Computed values

At the r2SCAN level, Co8Au in I4/mmm shows a largest atomic magnetic moment of 1.97 Bohr magnetons, a magnetization of 1.66 T, an absolute value of the spin polarization at E_F of 62 % and an energy gain of the FM state over the most stable alternative spin configuration of 250 meV per magnetic atom.

According to r2SCANh, Cu16InB15Se16S16 in P1, triclinic has a calculated density of 5.03 g/cm³.

According to r2SCAN, the (102) surface of ScFeSi in Pnma has a workfunction of 3.63 eV.

At the r2SCAN level, Ca2AlTaO6 in R3 shows a calculated density of 5.27 g/cm³, a decomposition energy ΔE_d (compound minus competing phases) of 87 meV atom⁻¹ and an atomisation energy per atom of 6.55 eV per atom.

At the r2SCAN+rVV10 level, CaSn2N2 in R-3m, rhombohedral shows a magnetic moment of 0.00 μB/atom.

According to RPA, on RPBE's structures, the (001) surface of Ta3Ir4Ga in P2/m (sites: 1) has a RPA adsorption energy of H of -0.38 eV.

At the r2SCAN level, Ta41Sb6Se10 in C2, monoclinic shows a bulk elastic modulus of 96 GPa.

According to r2SCAN, lithiated spinel LiCoO2 has a magnetic moment of 0.00 μB/atom.

At the r2SCAN level, FeRh2Zn in Fm-3m, cubic shows a formation energy of -0.40 eV per atom.

At the r2SCAN level, NaSnN in P4/nmm shows a magnetic moment of 0.00 μB/atom.

According to r2SCAN, full-Heusler LuCo2Sn(110) surface has an adsorption energy of the undissociated NH3 molecule with the r²SCAN meta-GGA of -1.07 eV.

At the HSE06 level, ordered In0.75Al1.25O3 in Ia-3d, cubic shows a magnetic moment of 0.00 μB/atom.

According to HSE06, ZnMo2O4 in Fd-3m has a volume of 11.6 A^3/atom.

According to r2SCAN, Ta5Mo10ZnGe5C12 in P31m, trigonal has a volume of 12.5 A^3/atom.

At the r2SCAN level, RbSrBO3 in P213, cubic shows a bulk elastic modulus of 35 GPa.

At the r2SCAN level, a neutral O vacancy in Sr3La2Co4FeO15 in R3m (O-rich) shows a formation energy of 1.44 eV.

At the RPBE level, the (0001) surface of CsTa16C8P4Se8 in P-6m2 (slab: large) shows an O adsorption energy (RPBE) of 2.35 eV.

According to r2SCAN, YGa2 in I41/amd has a bulk elastic modulus of 84 GPa.

According to the study of a defect (r2SCAN, against HSE06's band edges, with one trapped carrier's self-interaction removed), H in an interstitial position (H_i) in NaGaGeO4 in R3, rhombohedral has a defect formation enthalpy at mid-gap E_F under the growth conditions most favourable to the defect of 0.04 eV.

According to r2SCAN+rVV10, ordered Mg0.5Cd0.5Te in P-3m1, trigonal has a bulk elastic modulus of 54 GPa.

At the PBEsol level, La11Cr4ThN20 in P4 shows a volume of 14.3 A^3/atom.

According to r2SCAN, Ca2MgCu2 in Immm, orthorhombic has a volume of 22.9 A^3/atom.

At the HSE06 level, MgHfO3 in P63cm, hexagonal shows a calculated direct gap E_g^dir of 6.61 eV.

According to r2SCAN+rVV10, the (110) surface of CuCl2 in Pnnm has an EA (semi-local DFT) of 6.22 eV and an ionisation energy I at the semilocal level of 7.36 eV.